Simulation summary

Nb$_{2}$MoSn [P4$_{2}$/mmc] by r2SCAN meta-GGA => field gradient Vzz (Nb) 6.17 ×10²¹ V/m², field gradient's asymmetry (Nb) 0.17, quadrupole coupling size (Nb) 47.7 MHz, highest NQR line (Nb) 7.94 MHz, field gradient Vzz (Mo) 1.58 ×10²¹ V/m², field gradient's asymmetry (Mo) 0.00
MgCdGeCl$_{6}$ [P4$_{2}$nm] by r²SCAN+rVV10 => field gradient Vzz (Ge) -1.44 ×10²¹ V/m², field gradient's asymmetry (Ge) 0.66, quadrupole coupling size (Ge) 6.83 MHz, highest NQR line (Ge) 1.10 MHz
NiRh$_{5}$Ga$_{4}$ [P4/mmm] by r2SCAN meta-GGA => field gradient Vzz (Ni) -3.55 ×10²¹ V/m², field gradient's asymmetry (Ni) 0.00, quadrupole coupling size (Ni) 13.9 MHz, highest NQR line (Ni) 6.94 MHz
Ca$_{2}$Pt$_{2}$Zn$_{3}$Ga [Cm] by r2SCAN meta-GGA => field gradient Vzz (Ga) 4.03 ×10²¹ V/m², field gradient's asymmetry (Ga) 0.48, quadrupole coupling size (Ga) 16.7 MHz, highest NQR line (Ga) 8.66 MHz